Calculated properties

r2SCAN+rVV10 predicts that orthorhombic Fr2TeS2 (Cmc2_1) has an electron band mass of 0.62 m_0.
r²SCAN gives monoclinic Rb3YF7 (Cm) an electron band mass of 8.40 m_0.
r2SCAN+U+rVV10 predicts that trigonal RbTl3Cr2Cl9 (P-3m1) has an electron band mass of 1.20 m_0.
r2SCAN+rVV10 gives orthorhombic Cs3ScBi2 (Ibam) an electron band mass of 0.41 m_0.
r²SCAN gives monoclinic Ba5Si2N6 (C2/c) an electron band mass of 0.62 m_0.
r²SCAN predicts that NaBiMgS3 (P21/m) has an electron band mass of 0.39 m_0.
r²SCAN gives Ba2SrO3 (Immm) an electron band mass of 0.52 m_0.
r2SCAN+rVV10 predicts that monoclinic Hg2AsCl2 (C2/m) has an electron band mass of 0.30 m_0.